DFT results

optPBE-vdW run on Fe2 Ni2 Pt3 [Cm, no. 8] finished: magnetic moment = 1.13 μB/atom
PBEsol+SOC run on Cu14 Mn1 Sn1 [P4/mmm, no. 123] finished: magnetic moment = 0.26 μB/atom